ordered Sn0.4Ge0.2Si0.4 (space group Imm2), uniaxial strain ε = -1.2% along [100] | LDA | volume 24.7 Å³ per atom
MoReS2Te2 (space group P3m1), +1.5% (0001) biaxial strain, out-of-plane dimension fixed | PBE+D3(BJ) | mean distance to the nearest neighbour 2.538 Å | shortest distance from Mo to its first shell of neighbours 2.444 Å | longest distance from Mo to its first shell of neighbours 2.697 Å
W3CP2 (space group R32) | r2SCAN | formation energy -0.16 eV per atom
PbZnGeSe4 (space group I-4) | rev-vdW-DF2 | mean electron effective mass 0.88 electron masses
A15 vanadium-gallium | LDA | volume 12.8 Å³ per atom
Hf3CoPd2Ge3 (space group Amm2) | PBE | density of states within about 0.2 eV of the Fermi level 0.591 states/eV per atom
ZrTa2Nb2N5 (space group I4/mmm) | PET-OMAD-S (machine-learned potential) | elastic constant C44 78.11 GPa
cubic RbGeBr3 (space group Pm-3m) | SevenNet-0 (machine-learned potential) (remark: without LO-TO splitting) | highest zone-center phonon frequency 71 cm⁻¹
SnWO5 (space group I4mm), at p = 20 GPa | PBE | calculated band gap 0.00 eV
BaMnAsCl (space group Cm) | LDA | net magnetic moment 0.00 μB per atom
ordered W0.5Mo0.5P1.5Sb0.5 (space group Cm), at the lattice parameters of WMoP3As | r2SCAN | mean distance to the nearest neighbour 2.329 Å | mean distance from the Sb site to its 4 nearest neighbours 2.571 Å
NbS2, sheet, on the lattice of MoS2 | PET-OMat-S (machine-learned potential) | highest zone-centre vibration of the computed cell 402.7 cm⁻¹